Computed values

When wurtzite-structure GaN with 20.8% of its cation sites occupied by B (stress-free, Ga38B10N48 SQS supercell, one configuration) is calculated with r2SCAN (remark: not checked against measurements), the longitudinal sound speed along c at open circuit is 8.41 km/s.
We ran PBEsol on wurtzite-structure GaN with 25% of its cation sites occupied by Y (stress-free, Ga36Y12N48 SQS supercell, one configuration) (remark: not checked against measurements) and found that its longitudinal sound speed along c at open circuit is 6.64 km/s.